PBEsol+DMFT gives MgV2O5 (space group Cmcm) a long-time d-shell moment in the paramagnet (maximum over sites) of 1.019 Bohr magnetons and a largest instantaneous d-electron local moment of 1.593 Bohr magnetons.
PBEsol+DMFT gives Fe8MnPdPt2 (space group Amm2, no. 38) (remark: not the ground state) a long-time d-shell moment in the paramagnet (maximum over sites) of 3.616 Bohr magnetons and a largest instantaneous d-electron local moment of 3.770 Bohr magnetons.
PBEsol+DMFT predicts that LuCo (space group Cmcm) has a long-time d-shell moment in the paramagnet (maximum over sites) of 0.237 Bohr magnetons, a largest instantaneous d-electron local moment of 1.442 Bohr magnetons and a mass enhancement m*/m of 1.401.
PBEsol+DMFT gives Fe2Ni3Pd2 (space group C2/m, no. 12) (-0.8% biaxial strain in the (001) plane) a long-time d-shell moment in the paramagnet (maximum over sites) of 2.573 Bohr magnetons and a largest instantaneous d-electron local moment of 2.786 Bohr magnetons.
PBEsol+DMFT gives NaLi2CrO4 (space group I-42m) a long-time d-shell moment in the paramagnet (maximum over sites) of 0.991 Bohr magnetons, a largest instantaneous d-electron local moment of 1.794 Bohr magnetons and a mass enhancement m*/m of 2.404.
PBEsol+DMFT gives Zr3CrAl2C2 (space group P3m1) a long-time d-shell moment in the paramagnet (maximum over sites) of 0.715 Bohr magnetons, a largest instantaneous d-electron local moment of 2.116 Bohr magnetons and a mass enhancement m*/m of 1.382.
PBEsol+DMFT predicts that RbMnP (space group P4/nmm) (remark: doubtful: this method may have relaxed the cell to another structure than the given one) has a long-time d-shell moment in the paramagnet (maximum over sites) of 3.590 Bohr magnetons and a largest instantaneous d-electron local moment of 3.801 Bohr magnetons.
PBEsol+DMFT predicts that Co7Cu (space group Imm2, no. 44) has a long-time d-shell moment in the paramagnet (maximum over sites) of 0.822 Bohr magnetons, a largest instantaneous d-electron local moment of 1.610 Bohr magnetons and a mass enhancement m*/m of 2.093.
PBEsol+DMFT predicts that HfMnCoPt (space group Pmmm) has a long-time d-shell moment in the paramagnet (maximum over sites) of 3.183 Bohr magnetons and a largest instantaneous d-electron local moment of 3.411 Bohr magnetons.
PBEsol+DMFT predicts that FeNi3Pt2 (space group Pmmm, no. 47) (at 4 GPa) has a long-time d-shell moment in the paramagnet (maximum over sites) of 2.568 Bohr magnetons and a largest instantaneous d-electron local moment of 2.794 Bohr magnetons.
PBEsol+DMFT gives Co3FeHf2 (space group P63/mmc, no. 194) a long-time d-shell moment in the paramagnet (maximum over sites) of 1.137 Bohr magnetons, a largest instantaneous d-electron local moment of 2.079 Bohr magnetons and a mass enhancement m*/m of 1.859.
PBEsol+DMFT predicts that CoIr9Ru2 (space group P4/mmm, no. 123) has a long-time d-shell moment in the paramagnet (maximum over sites) of 0.409 Bohr magnetons, a largest instantaneous d-electron local moment of 1.569 Bohr magnetons and a mass enhancement m*/m of 1.146.
PBEsol+DMFT predicts that Si3NbO8 (space group Cmmm) has a long-time d-shell moment in the paramagnet (maximum over sites) of 0.209 Bohr magnetons, a largest instantaneous d-electron local moment of 1.471 Bohr magnetons and a mass enhancement m*/m of 1.214.
PBEsol+DMFT predicts that Ca2O6RuSc (space group C2/m, no. 12) (on the lattice of Sr2ScRuO6) has a long-time d-shell moment in the paramagnet (maximum over sites) of 2.383 Bohr magnetons and a largest instantaneous d-electron local moment of 2.694 Bohr magnetons.
PBEsol+DMFT gives Ru4Ta (space group I4/m, no. 87) a long-time d-shell moment in the paramagnet (maximum over sites) of 0.112 Bohr magnetons, a largest instantaneous d-electron local moment of 1.563 Bohr magnetons and a mass enhancement m*/m of 1.181.
PBEsol+DMFT predicts that Ca3In3Sn2VO14 (space group P321) has a long-time d-shell moment in the paramagnet (maximum over sites) of 0.007 Bohr magnetons and a largest instantaneous d-electron local moment of 1.444 Bohr magnetons.